Calculated properties

HSE06 on r²SCAN geometries gives Ce-doped β-Ga<sub>2</sub>O<sub>3</sub> (C2/m, 8.33% of Ga sites substituted, 3.2×10²¹ cm⁻³) (periodic supercell, dopant charge state q = 0, site next to 6 O, undoped r2SCAN cell parameters, SOC not included) (remark: not checked against measurements; the valence band edge is ill-defined) a calculated mean energy of the majority-spin Ce f level in the gap (above the valence band edge) of 3.63 eV, a calculated bottom of the majority-spin Ce f level in the gap (above the valence band edge) of 3.62 eV, a calculated top of the majority-spin Ce f level in the gap (above the valence band edge) of 3.64 eV, a filling of the majority-spin Ce f level in the gap of 100 % and a share on Ce of the majority-spin Ce f level in the gap of 98 %.
HSE06 on r²SCAN geometries predicts that InGaZnO<sub>4</sub>:Ce (R3m, 25% substitution on the In site, [Ce] = 3.1×10²¹ cm⁻³) (host crystal with unmixed Ga and Zn layers at its undoped r2SCAN lattice constants, regularly spaced neutral dopants, without spin-orbit effects) (remark: not checked against measurements) has a calculated mean energy of the majority-spin Ce f level in the gap (above the valence band edge) of 3.07 eV, a calculated bottom of the majority-spin Ce f level in the gap (above the valence band edge) of 3.04 eV, a calculated top of the majority-spin Ce f level in the gap (above the valence band edge) of 3.08 eV, a filling of the majority-spin Ce f level in the gap of 100 % and a share on Ce of the majority-spin Ce f level in the gap of 99 %.
HSE06 on r²SCAN geometries predicts that InGaZnO<sub>4</sub>:Ce (R3m, 25% substitution on the Ga site, [Ce] = 3.1×10²¹ cm⁻³) (host crystal with unmixed Ga and Zn layers at its undoped r2SCAN lattice constants, regularly spaced neutral dopants, without spin-orbit effects) (remark: not checked against measurements) has a calculated mean energy of the majority-spin Ce f level in the gap (above the valence band edge) of 2.91 eV, a calculated bottom of the majority-spin Ce f level in the gap (above the valence band edge) of 2.42 eV, a calculated top of the majority-spin Ce f level in the gap (above the valence band edge) of 3.03 eV, a filling of the majority-spin Ce f level in the gap of 99 % and a share on Ce of the majority-spin Ce f level in the gap of 89 %.